Calculated properties

[rev-vdW-DF2] OH adsorbed on Mo(321) precovered with 3.0 (CH3)3CN per nm², 1.67 nm² cell (remark: the layer has a lower arrangement that the search missed; the search may have missed a lower arrangement of the layer): closest O(ads)–Mo(surf) contact = 2.05 angstrom, internal O-H bond length of the adsorbate = 0.97 angstrom